Calculated properties

monoclinic PtCoSn (space group C2/m) was studied in MACE-MPA-0 (machine-learned potential) (remark: without LO-TO splitting), where its top zone-centre optical mode equals 182 1/cm. Within PBEsol, stannite Cu2CdSiTe4 (space group I-42m) is found to have a calculated min. direct gap of 0.390 eV. Within MS2, cubic CTe2 (space group Pa-3) is found to have a hole conductivity effective mass (directional harmonic mean) of 0.673 m0. tetragonal CoV2Si2 (space group P4/mbm) was studied in PBEsol (remark: doubtful: two programs disagree under PBEsol), where its k (589 nm) equals 3.330.